We ran r2SCAN meta-GGA on ordered BaPt2In1.5Ga0.5 (P-4m2, tetragonal) (remark: doubtful) and found that its N(E) within ~0.2 eV of EF is 0.591 states/eV per atom.